Simulation summary

Formula  Symmetry  Method  Volume [Å³/atom]
PdCoSe$_2$  #166  GGA-PBEsol  17.6
CdZn$_2$O$_3$  #156  r²SCAN  13.2